Calculated properties

r2SCAN+rVV10 gives Hf(NMe2)4 adsorbed on bare NiO(100) (coverage 0.73 per nm², intact) (remark: not checked against measurements; no Hubbard U) an adsorption energy (negative if bound) of -3.35 eV.
r2SCAN on r2SCAN+rVV10 geometries predicts that a surface Zr atom (bonded to 6 O, and to N of the adsorbate; 1.5 Å below the adsorbate-free surface's top heavy atom; one of 2 alike) beside intact adsorbed ZrCp(NMe2)3 on hydroxylated monoclinic ZrO2(-111), with 4.5 bridging OH per nm² (coverage 0.75 per nm²) (remark: partly dissociated, with a bond stretched by over 18%; a bond of the surface opens) has a ground-state Bader charge of Zr of 2.64 e, a final-state Bader charge of Zr, including the core-hole charge of 2.66 e and a range of initial-state Zr 3d5/2 core-level shifts among like atoms (max − min) of 0.20 eV.
LDA + Kubo-Greenwood on PBEsol geometries gives randomly placed Mo atoms on Cu sites in Cu in Fm-3m (5.8 per 100 lattice sites, begun with parallel moments, atoms at rest, averaged over directions, two spin channels in parallel) (remark: spin mixing could raise it; relaxed without spin) a residual resistivity ρ_0 of 89.5 micro-ohm cm and a ρ_res/c (c = defect concentration) of 16 μΩ cm per % of sites.
r2SCAN+rVV10 predicts that monoclinic (P21/c) HfO2 with Eu on 18.8% of the cation sites and compensating vacancies on 4.69% of the O sites (stress-free, one quasi-random Hf26Eu6O61 cell) has an average Bader charge of Eu of 2.20 e, an average Bader charge of Hf of 2.71 e and an average Bader charge of O of -1.37 e.
HSE06 on r2SCAN geometries predicts that an O atom (bonded to 3 In and 1 Zn at 2.06 to 2.29 Å) in amorphous In-Ga-Zn oxide (In:Ga:Zn = 4:1:1) (defect-free, quenched sample 7) (remark: such values missed their lab check; a learned potential made the glass; the sign means little, as η is near 1) has a ¹⁷O quadrupolar coupling constant C_Q of -2.80 MHz.
PBE0-D3(BJ)/SMD//B3LYP-D4 gives Al–O bond cleavage in AlCl₂(H₂O)-OAl(OH)₂(H₂O) (a cluster model of Al₂O₃) by HF in aqueous solution (3 additional explicit water molecules, 1 M etchant, pathway in which the metal first binds the incoming group) (remark: this method missed its lab check; the metal has fewer neighbors than in many solids, so may react far more easily than its film; the metal may hold too few waters; ωB97M-V's barriers on metals are below measured ones; forms with a further bridge, which can be much lower, were left out) a free energy of activation ΔG_act (25 °C, max. rise from reactants or any prior minimum) of 47.8 kJ mol⁻¹ and a lg(k/s⁻¹) per bond from Eyring theory at 25 °C and c(etchant) = 1 mol/L of 4.4.
r2SCAN+rVV10 predicts that polar orthorhombic (Pca21) ZrO₂ with Y on 9.38% of the cation sites and V on 9.38% of the cation sites (zero stress, single Zr₂₆Y₃V₃O₆₄ SQS, homogeneous polarization switching via the tetragonal phase) (remark: the polar phase is strongly distorted) has an average displacement of the anions with respect to the cations of 0.402 Å and a Z* of an anion averaged over its travel of -1.97 e.
optB88-vdW on rev-vdW-DF2 geometries predicts that an ordered monolayer of the thiol C10H5F17S (R-SH → RS* + H*, R = 1H,1H,2H,2H-perfluorodecyl, H* on a surface anion) on bare tetragonal SrTiO3(001), SrO-ended (remark: not checked against measurements; a small difference, which magnifies errors) has an incremental reaction energy per added molecule (1.65 → 2.20 nm⁻², negative if exothermic) of -2.3 eV and an incremental reaction energy per added molecule (2.20 → 3.30 nm⁻², negative if exothermic) of -1.8 eV.
RPBE on r2SCAN geometries gives substitutional Nb on the Hf site (NbHf) in HfN (hafnium nitride) in Fm3̄m, #225 (remark: not checked against measurements) a dissolution energy of Nb with elemental bulk Nb and Hf as reference states of 1.14 eV.
rev-vdW-DF2 predicts that the band of the bend of OH bonded to Ga and Hf (the higher in wavenumber of 2 such; one mode per cell) at the reacting site after the step O-HfCl3* + H2O → O-HfCl2(OH)* + HCl (earlier: HfCl4 binds at O-H and loses Cl as HCl) on amorphous InGaZnO₄ with a surface OH density of 6.9 nm⁻² (computational cell 1.2 nm² in area) (remark: not checked against measurements; one small patch, and a learned potential made the glass; other bonds also changed, which the equation doesn't show; the product may have lower forms) has an integrated IR absorption intensity per cell, polarised along the surface normal of 36 km/mol.
ωB97M-V without VV10//ωB97X-D3(BJ) gives gaseous SbCl3(py) (name: trichloro(pyridine)antimony) a magnitude of the dipole moment of 7.79 D.
HSE06 on r2SCAN geometries gives an O atom (bonded to 2 Ga and 1 Zn; 2.89 Å from the defect) at an O vacancy holding two H (charge +2; as one H on metal and a hydroxyl; the missing O was bonded to 3 Ga; nearest metals Ga at 1.9 Å, Ga at 2.0 Å, Ga at 2.1 Å, Zn at 3.0 Å and Ga at 3.1 Å) in amorphous Ga-Zn-O with Ga:Zn = 5:1 (remark: such values missed their lab check; a learned potential made the glass) a ¹⁷O quadrupolar coupling constant C_Q of 6.47 MHz.
r2SCAN on r2SCAN+rVV10 geometries gives a surface Al atom (bonded to 3 O, and to C of the adsorbate; 0.3 Å above the adsorbate-free surface's top heavy atom) beside the adsorbed product of the step CCTBA → CO* + C11H10Co2O5* (CCTBA dissociates at its Co-C bond) on clean α-Al₂O₃(0001) (coverage 0.73 × 10¹⁴ cm⁻²) (remark: the product may have lower forms) a ground-state Bader charge of Al of 2.46 e and a final-state Bader charge of Al, including the core-hole charge of 2.93 e.
PBE0-D3(BJ)/SMD//B3LYP-D4 with no outer waters predicts that the aqueous conversion of [Ti(C6H6O7)(OH)(H2O)2] (distorted octahedral, doublet, ligand bound by 1 alcohol OH and 2 carboxyl O, protonated at carboxyl O and coordinated alcohol O) to [Ti(C6H5O7)(H2O)4] (pentagonal bipyramidal, doublet, ligand bound by 1 alcohol O and 2 carboxyl O, protonated at carboxyl O) (balanced by liquid water; ligand, in any protonation state: citrate) (remark: not checked against measurements) has a standard Gibbs free energy change at 25 °C of 19.7 kJ mol⁻¹.
G0W0@ωB97X-D3(BJ)//ωB97X-D3(BJ) gives gaseous HfF2Cl2 (name: dichlorodifluorohafnium) (remark: not checked against measurements) an E_B of occupied level 1 (numbered from the HOMO, degenerate levels grouped) of 12.4 eV, an E_B of occupied level 2 (numbered from the HOMO, degenerate levels grouped) of 12.8 eV, an E_B of occupied level 3 (numbered from the HOMO, degenerate levels grouped) of 13.1 eV, an E_B of occupied level 4 (numbered from the HOMO, degenerate levels grouped) of 13.6 eV, an E_B of occupied level 5 (numbered from the HOMO, degenerate levels grouped) of 14.1 eV and an E_B of occupied level 6 (numbered from the HOMO, degenerate levels grouped) of 15.4 eV.
LAK on r2SCAN geometries predicts that an O atom (bonded to 1 In and 3 Zn; 3.12 Å from the defect) at interstitial H (charge +1; as a hydroxyl; nearest metals Zn at 2.2 Å, Zn at 2.5 Å, In at 2.7 Å, In at 2.8 Å and Zn at 2.8 Å) in amorphous In-Zn-O with In:Zn = 1:3 (remark: such values missed their lab check; a learned potential made the glass) has a ¹⁷O quadrupolar coupling constant C_Q of 3.32 MHz.
rev-vdW-DF2 gives the band of the bend of OH bonded to Hf and two La (the 2nd highest in wavenumber of 4 such; one mode per cell) at the reacting site before the step O-HfCl3* + H2O → O-HfCl2(OH)* + HCl (earlier: HfCl4 binds at O-H and loses Cl as HCl) on hydroxylated (0001) face of La₂O₃ in the hexagonal phase with an areal density of 10.0 OH per nm² (computational cell 1.2 nm² in area) (remark: such values missed their lab check in r2SCAN+rVV10; one of several forms of this termination) a harmonic vibrational wavenumber ν̃ of 779 cm^-1.
PBEsol at r2SCAN's lattice gives substitutional W on the Hf site adjacent to a H interstitial defect (W_Hf–Hᵢ) in monoclinic hafnia in P2₁/c, #14 (charge 0, C1 symmetry, local vibrational mode: the 2nd highest of 3, a bend or wag of H across its bond to W) an ω_harm of 1194 cm^-1.
rev-vdW-DF2 gives CH2CCHCO adsorbed on Al/Ru-terminated RuAl(110) a carbon–oxygen bond length in the adsorbate of 1.34 Å.
r2SCAN with HSE06 band edges gives Rh on Te's site in alpha-TeO2 in P41212 (remark: a further charge may be stable; the carriers may be the host's own; a charge may not be stable) a most positive stable charge of 4 e and a lowest charge state that is stable of -5 e.
HSE gives substitutional Ca on the Ga site adjacent to a vacancy on the O sublattice (CaGa–VO) in monoclinic gallium(III) oxide (CN(O site) = 3 Ga at 1.91 Å on average, CN(Ga site) = 6 O at 2.00 Å on average, total moment 1 μ_B in the 0 charge state and 0 μ_B in the -1 charge state, using the metastable structure of the -1 charge state) (remark: one charge is never the lowest (negative U); the host also self-traps holes; such values missed their lab check) a free-to-bound emission linewidth at 0 K (hole capture in charge state -1) of 0.52 eV.
optB88-vdW//rev-vdW-DF2 gives the reaction Cu(dmap)2* → Cu(dmap)* + dmap* on Al-terminated θ-CuAl2(001) (dmap: 1-dimethylamino-2-propoxide) (remark: this method puts whole depositions too far uphill; a bond is so stretched that an adsorbate may be little more than its pieces) an energy of reaction with all species adsorbed separately of -0.94 eV.
r²SCAN predicts that In on Al's site in Ga3AlP4 in P-43m (an ordered alloy) has a r_min(In–P), charge state q = 0 of 2.49 Å and a distance of the In atom from the lattice site, charge 0 of 0.00 Å.
r2SCAN+rVV10 gives the ligand transfer F* + BBr3 → Br* + BFBr2, which hands Br to a top Si atom (originally bonded to 3 O and 1 F) on amorphous SiO2 with 4.1 F per nm² (1.45 nm² cell) (remark: one patch of a glass that a learned potential made; the surface is metastable, as it has a lower form) a ZPE correction to E_a (from the adsorbed state) of -0.02 eV, a zero-point energy correction to the transition-state energy, relative to the separated reactants of -0.01 eV, a zero-point correction to the adsorption energy before reaction of 0.01 eV and a ΔZPE of reaction (separated reactants → separated products) of 0.00 eV.
binary-encounter-Bethe (BEB) theory on G0W0 levels//ωB97X-D3(BJ) predicts that gaseous InCl(NH2)2 (name: diamidochloroindium) (remark: not checked against measurements) has a total ionization cross section at an incident electron energy of 70 eV of 13.3 Å², a total ionization cross section at an incident electron energy of 100 eV of 13.0 Å², a total ionization cross section at an incident electron energy of 200 eV of 10.6 Å², a total ionization cross section at an incident electron energy of 500 eV of 6.40 Å² and a total ionization cross section at an incident electron energy of 1000 eV of 3.94 Å².
RPBE on rescaled r2SCAN geometries predicts that a freestanding 0.59-nm-thick (001)-oriented thin film of TaAs (tantalum arsenide) in I4₁md, #109 (4-atomic-layer asymmetric slab, ordered N adsorption on the Ta-terminated top side at 8.4 × 10¹⁴ atoms/cm², 300 K, conduction along the low-conductance in-plane <100> axis) (remark: not checked against measurements) has a ballistic conductance divided by width (G_b/W) of 4.47 G₀/nm, a ballistic conductance normalised to cross-sectional area of 0.585 ×10¹⁵ S/m², a ballistic G/A as a fraction of the bulk value of 14.5, a conductivity ratio σ/σ_bulk assuming equal, constant relaxation times of 7.74 and a ballistic conductance ratio G/G_clean (same crystallographic direction) of 0.969.
rev-vdW-DF2 predicts that C₆H₆ on O-precovered Mo(321) (16.2 O/nm²) (slab area 1.11 × 10⁻¹⁴ cm² per cell) has a C-C bond length of the adsorbed species of 1.40 Å.
PBEsol ΔSCF on HSE06 geometries predicts that a Si atom (bonded to 2 O at 1.59 to 1.67 Å, 1 C at 2.02 Å and 1 Si at 2.63 Å; 1.4 Å from the defect's centre; 1.5 Å into the amorphous SiO2 from the interface at the C face (000-1) of 4H-SiC) at an O vacancy (charge 0; 2.5 Å into the amorphous SiO2 from the interface at the C face (000-1) of 4H-SiC) in a stack of SiO₂/4H-SiC (polar faces) (remark: atoms' shifts narrowly missed their lab check; one small model of the interface; the frozen core made Si's shifts 12% too large in test molecules) has a Si 2p core-level shift relative to the same atom in the defect-free structure of -0.37 eV, an initial-state term of ΔE_B(Si 2p) relative to the same atom in the defect-free model of 0.12 eV and a final-state relaxation contribution to the Si 2p BE shift vs. the same atom with no defect of -0.49 eV.
r²SCAN gives a Ga atom (bonded to 4 O; 3.69 Å from the defect) at an O vacancy holding one H (charge +1; as H on metal; the missing O was bonded to 2 Ga and 1 Zn; nearest metals Ga at 1.7 Å, Ga at 1.7 Å, Zn at 2.6 Å, Ga at 3.5 Å and Zn at 3.5 Å) in amorphous oxide with a metal composition of In:Ga:Zn = 2:3:1 (remark: not checked against measurements; a learned potential made the glass; includes a lasting rearrangement of the glass; without the cell's charged background, about 0.2 eV higher per unit of positive charge; with the core hole its sign may differ) an initial-state contribution to the Ga 1s binding energy shift from the average over Ga atoms in the defect-free film of 0.15 eV and an initial-state Ga 1s core-level binding energy shift relative to the same atom in the defect-free structure of 0.05 eV.
r2SCAN + T-matrix and Boltzmann transport predicts that interstitial N in diamond cubic Si in Fd-3m (charge -1, no free-carrier scattering, 1e20 defects/cm³) (remark: this method missed its lab check on dopants that give free carriers; rough, as an atom is too loosely held to be harmonic; its structure depends on the supercell's size) has a mean inverse phonon lifetime at 1 THz from defect-induced force-constant changes alone of 0.030 ns⁻¹, a mean inverse phonon lifetime at 1.5 THz from defect-induced force-constant changes alone of 0.32 ns⁻¹, a mean inverse phonon lifetime at 2 THz from defect-induced force-constant changes alone of 81 ns⁻¹, a mean inverse phonon lifetime at 3 THz from defect-induced force-constant changes alone of 18 ns⁻¹, a mean inverse phonon lifetime at 4 THz from defect-induced force-constant changes alone of 91 ns⁻¹ and a mean inverse phonon lifetime at 6 THz from defect-induced force-constant changes alone of 44 ns⁻¹.
HSE06 ΔSCF on r2SCAN+rVV10 geometries gives a surface Zn atom (bonded to 3 F and O, and to Cl of the adsorbate; 1.4 Å below the adsorbate-free surface's top heavy atom) beside reacted SiH2Cl2 (split into ClFH2Si (with F from the slab, with no bond to the surface) and Cl (on Zn)) on wurtzite ZnO(101̄0) bearing 11.9 F per nm² after fluorination (coverage 0.75 × 10¹⁴ cm⁻²) (remark: its lab check passed, but had no case like this; the surface is metastable, as it has a lower form; its calibration, in a metal, may not carry over; other products may be lower) a Zn 2p3/2 core ionization energy (relative to the vacuum level of the surface with no adsorbate, calibrated using one experimental peak) of 1028.98 eV.
RPBE gives a single Mn adatom on Pt(111) under 3% of biaxial compression (remark: not checked against measurements) a surface migration energy by the hopping mechanism, easiest direction of 0.124 eV.